We ran r²SCAN+rVV10 on PtSe2 on ZrNI and found that its interface binding energy is 14.5 meV Å⁻², its interlayer spacing is 3.64 Å and its interface dipole is 0.148 eV.